Simulation summary

Crystal, Symmetry, System, Theory, Remark, Result, measured
HfO2, Pca21, "(110) surface, 10.9 Å film", HLE16, -, electron affinity 3.10 eV, HfO2 (phase not stated): electron affinity 2.7 eV
MgPdF6(10-10) surface, R-3, 7.2 Å slab, GGA-PBEsol, -, surface energy 1.09 J/m², -
WMoGe4, Cmmm, -, r²SCAN, -, lattice constant a 4.696 Å; lattice constant b 8.184 Å; lattice constant c 4.698 Å; density 10.49 g/cm³; mean distance to the nearest neighbour 2.666 Å; shortest distance between two atoms 2.648 Å, -
Sc4RhAu2Ag, R-3m, "(11-20) surface, 11.8 Å film", HSE03, doubtful: it includes the strain energy of another functional's geometry, surface energy 1.19 J/m², -
VSe2, R3m, "two-dimensional (2D) nanosheet, layer count 3", r2SCAN+D3(BJ), -, net magnetic moment 0.33 μB per atom, -
Ni, Fm-3m, "(001) surface, 12.1 Å film", GGA-PBEsol, -, mean distance to the nearest neighbour 2.424 Å; distance between the film's outermost nuclei 10.30 Å; shortest distance between two atoms 2.406 Å, -
RuCo2Ni(11-20) surface, P-6m2, 3.8 Å slab, r²SCAN, -, mean distance to the nearest neighbour 2.386 Å; distance between the film's outermost nuclei 2.515 Å; shortest distance between two atoms 2.304 Å, -
Y3Zn2Al7, R-3m, "neutral V_Y center (20-fold site), 48-atom supercell, referenced to the pure elements", PET-OMAD-S (machine-learned potential), -, formation energy 2.97 eV, -
YbPb, P4/mmm, -, HISS, doubtful, density of states within about 0.2 eV of the Fermi level 0.294 states/eV per atom; mean Fermi velocity 11.77 10⁵ m/s, -
Pt3Cu(11-20) surface, R-3m, 5.4 Å slab, MEAM (force field), -, surface energy 2.06 J/m², -
MgSn3, I4/mmm, "Ga substituting for Sn (site 2 of 2), 1 in 24", GGA-PBEsol, -, density of states within about 0.4 eV of the Fermi level 0.488 states/eV per atom, -
V2Ir3Al, P4/mmm, "(110) surface, 7.9 Å film", HSE, -, density of states within about 0.2 eV of the Fermi level 0.653 states/eV per atom, -